First-principles data

According to DD-PBE0 on HSE06 geometries, the Al_Hf–N_O pair in monoclinic HfO2 (space group P21/c) (charge -1, spin 1/2, on the O site with 3 Hf at a mean 2.08 Å, about C1 symmetry, nucleus: Al with 5 O at 1.85 to 2.12 Å and 1 N at 1.99 Å, part of the defect, 1.99 Å from the atom with the most spin) (remark: this charge is never the stable one) has an aluminum-27 nuclear quadrupole coupling eQV_zz/h of 4.61 MHz and a spin density integrated over the atom's Voronoi cell of -0.004 electrons. According to DFT-r2SCAN, wurtzite BeO with Mg on 25% of the cation sites (stress-free, one quasi-random Be36Mg12O48 cell) (remark: not checked against measurements) has a unit-cell edge length a of 2.849 Å and a lattice parameter c of 4.512 Å. At the CCSD(T)//ωB97X-D3(BJ) level, gaseous W(CO)(NO) (name: carbonyl(nitrosyl)tungsten) (remark: not checked against measurements; spin-contaminated) shows a vertical IP of 7.60 eV, an E(neutral) − E(anion) with both at the neutral equilibrium geometry of 1.99 eV, an AEA of 2.07 eV and an anion VDE of 2.07 eV. According to RPBE//r²SCAN+rVV10, initially clean AlN(10-10) with 1.1 adsorbed HCl molecules per nm² (cell area 0.93 nm²) has a vacuum level offset between the modified and unmodified surfaces (modified minus unmodified), referenced to the bulk-like region of the slab of 0.57 eV. According to r²SCAN+rVV10 on rev-vdW-DF2 geometries, an ordered monolayer of the thiol C12H26S (R-SH → RS* + ½ H2, R = dodecyl) on bare Au(111) substrate (5.49 molecules/nm², 2 per cell) (remark: not checked against measurements; without the herringbone reconstruction) has a surface work function prior to functionalisation of 5.28 eV. According to r²SCAN+rVV10//rev-vdW-DF2, the reaction CH3CH(CH3)N* → CH3C(CH3)N* + H* on Ni/Si-terminated NiSi(111) (remark: the same calculation in rev-vdW-DF2 missed its lab check) has an Ea from the adsorbed reactant of 0.45 eV. According to r²SCAN+rVV10, (Sr, Zr)-codoped w-GaN with Sr on 4.17% and Zr on 4.17% of cation sites (stress-free, Ga44Sr2Zr2N48 SQS supercell, one configuration) (remark: not checked against measurements) has a basal-plane static dielectric constant at fixed strain of 10.21 and a static k value along c at fixed strain of 11.73. According to r²SCAN+rVV10//rev-vdW-DF2, the reaction H2* → 2 H* on Rh(111) precovered with 3.0 CH2CHCH2 per nm² (1.01 nm² cell) (remark: not checked against measurements; an adsorbed state may be short-lived; it may split as it lands; the slab's lower magnetic state isn't used) has a reaction energy E_rxn, non-interacting separate adsorbates of -0.75 eV. At the DFT (LDA) level, the P42/nmc tetragonal modification of Hf0.5Zr0.5O2 (in-plane lattice fixed to the polar phase's (011) plane at -2% biaxial strain, most stable orientation of this phase, one Hf16Zr16O64 special quasirandom structure) (remark: not checked against measurements) shows an average high-frequency dielectric constant ε∞ of 5.42. At the DFT-r2SCAN level, decohesion between adjacent (001) planes in TaAl3 (space group I4/mmm) (D022 structure, cut between atomic planes 2.12 Å apart, with Al outermost on one side and Ta and Al on the other) shows a cohesive stress at a rigid separation of 0.15 Å of 14.7 GPa, a cohesive stress at a rigid separation of 0.3 Å of 24.0 GPa, a cohesive stress at a rigid separation of 0.45 Å of 29.0 GPa, a cohesive stress at a rigid separation of 0.6 Å of 30.8 GPa, a cohesive stress at a rigid separation of 0.65 Å of 31.0 GPa and a cohesive stress at a rigid separation of 0.8 Å of 30.1 GPa. At the rev-vdW-DF2//r²SCAN+rVV10 level, the reaction Ti(NMe2)4 → Ti(NMe2)3* + NMe2* (Ti(NMe2)4 = tetrakis(dimethylamido)titanium) on non-crystalline TiO2 with 4.1 surface OH groups per square nanometer (supercell area of 1.46 nm²) (remark: not checked against measurements; one patch of a glass that a learned potential made) shows a reaction energy with the products still adsorbed and the surface annealed, referenced to the separated reactants of -1.67 eV. At the PBE0-D3(BJ) level, the gas-phase reaction SiH2Cl2 + NH3 → SiH2Cl(NH2) + HCl shows an absolute value of the TS imaginary frequency of 187 cm⁻¹, a N-H distance of the breaking bond at the TS of 1.180 Å, a Si-Cl distance of the breaking bond at the TS of 3.027 Å, a Cl-H distance of the forming bond at the TS of 1.661 Å and a Si-N distance of the forming bond at the TS of 1.813 Å. According to transition-state theory on CCSD(T)//PBE0-D3(BJ) with Lindemann falloff, the gas-phase reaction cyclo[C(CH(CH3)2)CH2CH2C(CH3)CHCH] → cyclo[C(C(CH3)2)CH2CHC(CH3)CHCH] + H2 (remark: the same calculation in ωB97M-V missed its lab check on main-group rates) has a base-10 logarithm of the reaction rate constant in s⁻¹ at 300 °C in N2 at 100 Pa of -28.6. At the r²SCAN+rVV10 level, the reaction O-H* + Ru(tmm)(CO)3 → O-Ru(CO)3(tmm·H)* (Ru(tmm)(CO)3 = tricarbonyl(trimethylenemethane)ruthenium) at a full inhibitor layer of butanethiol (bound by BuSH + OH* → C4H9S* + H2O; 3.1 per nm²), less one molecule per cell, on non-crystalline Ta2O5 with 4.7 surface OH groups per square nanometer (supercell area of 1.27 nm²) (remark: an unconfirmed saddle; one patch of a glass that a learned potential made; the slab has a lower form) shows a length of the reacting H–C bond in the transition-state structure of 1.34 Å, a length of the reacting Ru–O bond in the transition-state structure of 3.22 Å, a length of the reacting O–H bond in the transition-state structure of 1.38 Å and a length of the reacting Ru–C bond in the transition-state structure of 2.39 Å. According to harmonic transition-state theory on optB88-vdW//rev-vdW-DF2, the dissociation step *cyclo[CH(SiI2)CHCHCHCH] → *C5H5 + *SiI2 on TiSi(210) (Si-terminated, axes b < c < a) (remark: the same calculation in rev-vdW-DF2 missed its lab check on barriers; close to its periodic image, so may depend on the cell's size; the saddle is mainly another motion than the bond's breaking; further bonds break past the saddle) has a 200 °C forward rate constant, log10(k/s⁻¹) of 11.3, a 300 °C forward rate constant, log10(k/s⁻¹) of 11.6 and a 400 °C forward rate constant, log10(k/s⁻¹) of 11.8. At the scalar-relativistic r²SCAN level, an isolated Cu⁰–Sn⁰ atom pair (lowest electronic state found, unrestricted calculation) shows a S² expectation value at an internuclear distance of 0.3 Å of 0.76, a S² expectation value at an internuclear distance of 0.35 Å of 0.75, a S² expectation value at an internuclear distance of 0.4 Å of 0.75, a S² expectation value at an internuclear distance of 0.45 Å of 0.76, a S² expectation value at an internuclear distance of 0.5 Å of 0.76 and a S² expectation value at an internuclear distance of 0.6 Å of 0.76.